{"compound": "Ba3SrNb2O9", "space_group": "#164", "method": "DD-RSH-CAM", "computed energy gap [eV]": 5.75}
{"compound": "YMoN3", "space_group": "#40", "system": "-0.75% isotropic strain within the (010) plane", "method": "hybrid DFT (HSE06)", "computed energy gap [eV]": 1.98}
{"compound": "Mn4RhAu3", "space_group": "I4/mmm", "method": "AM05", "remark": "not the ground state", "computed energy gap [eV]": 0.00}
{"compound": "NaYAs2O7", "space_group": "C2", "system": "+2% uniaxial strain along [100]", "method": "hybrid DFT (HSE06)", "computed energy gap [eV]": 5.70}
{"compound": "Sn2Si3C4Ge", "space_group": "P3m1", "system": "+1% uniaxial strain along [11-20], other dimensions held", "method": "DFT (PBEsol)", "computed energy gap [eV]": 0.00}
{"compound": "Co2N", "space_group": "#58", "system": "shear strain of +3.6% between the [010] and [100] directions", "method": "HISS", "remark": "doubtful: it relaxed to a cell whose proportions differ from the given one's by over 8%", "computed energy gap [eV]": 0.00}
{"compound": "CaGa2As2O7", "space_group": "#155", "method": "RS-DDH", "computed energy gap [eV]": 6.58}
{"compound": "Ta3Al2Si4", "space_group": "#5", "system": "using the Mo3Al2Si4 cell parameters", "method": "hybrid DFT (HSE06)", "computed energy gap [eV]": 0.00}